| Crystal | Space group | Case | Functional | Result | observed |
|---|---|---|---|---|---|
| BiP<sub>2</sub>Sc<sub>3</sub> | P6<sub>3</sub>/mmc | Ti substituting for Sc (Ti<sub>Sc</sub>) (3-fold site), sublattice concentration 1/18 | hybrid DFT (HSE06) | density of states within about 0.4 eV of the Fermi level 0.313 states/eV per atom | - |
| GaRu<sub>4</sub>Ti<sub>5</sub> | P4/mmm | - | DFT (r2SCAN) | volume 14.6 Å³ per atom | - |
| AuBa<sub>6</sub>Pt<sub>2</sub> | P-31m | (10-10) slab, 13.7-Å-thick slab | DFT (r2SCAN) | work function 2.25 eV | - |
| C<sub>3</sub>Nb<sub>2</sub>Zr | Immm | (010) slab, 6.8-Å-thick slab | v2-sregTM | density of states within about 0.2 eV of the Fermi level 0.254 states/eV per atom | - |
| ordered Rb<sub>0.8</sub>K<sub>0.2</sub>I | Immm | neutral I-site vacancy (V<sub>I</sub>) (site 3 of 3), calculated in a cell of 30 atoms | DFT (PBEsol) | net spin moment of the cell 0.951 μB; largest spin moment on one atom 0.025 μB | - |
| EuIr<sub>2</sub>Si<sub>2</sub> | I4/mmm | (100) slab, 6.1-Å-thick slab | hybrid DFT (HSE06) | density of states within about 0.2 eV of the Fermi level 0.514 states/eV per atom; spin polarisation near the Fermi level 22.85 %; largest spin moment on one atom 6.967 μB | - |
| LaPRh | I4<sub>1</sub>md | - | DFT (r2SCAN) | lattice constant a 4.144 Å; lattice constant c 14.36 Å; density 7.346 g/cm³; mean distance to the nearest neighbour 2.633 Å; shortest distance between two atoms 2.390 Å | a = 4.185 Å |
| AlB2-type magnesium diboride | P6/mmm | Ni substituting for Mg (Ni<sub>Mg</sub>), sublattice concentration 1/8 | MACE-MPA-0 (machine-learned potential) | substitution energy 0.34 eV | - |